According to HSE06, Ba8W7MoN24 in P1 has a magnetization M of 0.00 μB per atom. According to r2SCAN+rVV10, strontium tellurate in Pbcn has a magnetization M of 0.00 μB per atom.